Crystal, System, Method, Remark, Ta 4f core-level binding energy shift relative to substitutional Ta on the Si site in charge state +1 [eV]
4H-SiC, "Ta at an interstitial site, 4H polytype, charge +3, atom: Ta with 6 C at 1.93 to 2.64 Å and 5 Si at 2.27 to 2.50 Å, part of the defect", HSE06 ΔSCF on r²SCAN geometries, "such values missed their lab check, which had only other elements; the frozen core may make Ta's shifts 10 to 20% too large", -0.54